Computed values

HSE06 hybrid DFT run on baddeleyite-type hafnia, pair made of sulfur replacing oxygen and yttrium replacing hafnium (remark: a level of S_O–Y_Hf may be missing) finished: metastable E(+1/0) - E_VBM = 2.68 eV, metastable E_CBM - E(+1/0) = 3.00 eV, metastable E(0/−1) - E_VBM = 1.89 eV, metastable E_CBM - E(0/−1) = 3.80 eV